formula	space group	system	functional	remark	result
BaMgBO3F	P-6	-	DFT-r2SCAN	-	density ρ 4.214 g/cm3; mean NN distance 1.758 Å; unit-cell parameter a 5.160 Å; cell parameter along the c axis 4.092 Å; average nearest-neighbor distance at the 5-coordinate Mg site 2.006 Å
Ti4S5Te3	P3m1	-	r2SCAN+D3(BJ)	without LO-TO splitting	ω_max(Γ) 372 cm^-1
CuNiO2	C2/m	-	DFT-HSE06	doubtful: it relaxed to a cell whose proportions differ from the given one's by over 8%	average volume per atom 10.4 Å3/atom
ReO3-type HfCaF₆	-	-	M06-SX	-	theoretical bandgap energy 10.32 eV
vanadium ruthenium cobalt silicide (VRuCoSi₃)	R3m, rhombohedral	at 6 GPa	DFT-HSE06	-	DOS within ~0.2 eV of E_F 0.380 states/eV per atom
KAsF4	C2	+0.75% biaxial strain in the (001) plane	DFT-HSE06	-	theoretical bandgap energy 6.29 eV
lanthanum titanium nickel germanide (LaTiNi₂Ge₂)	P-3m1, trigonal	-	LAK	-	DOS within ~0.2 eV of E_F 0.606 states/eV per atom
beryllium zinc sulfide (BeZnS₂)	R3m, rhombohedral	biaxial ε_∥ = -1.6%, (0001) plane	r2SCAN-L	-	average volume per atom 16.5 Å3/atom
RhCuTe4	P2/m	-	DFT-r2SCAN	-	minimum first-shell coordination distance d_min of Te 2.580 Å; maximum distance from Te to its first-shell neighbors 3.106 Å
NbTaCN	Pmm2, orthorhombic	-	DFT-HSE06	doubtful: it includes the strain energy of another functional's geometry	formation energy -0.78 eV/atom
Y3GeC	Pm-3m	-	DFT-PBEsol	-	DOS within ~0.4 eV of E_F 0.409 states/eV per atom; Γ-point frequency of the computational cell's topmost phonon branch 517.2 cm^-1
cadmium platinum phosphide (CdPt₅P)	P4/mmm, tetragonal	-	optB86b-vdW	-	formation energy -0.33 eV/atom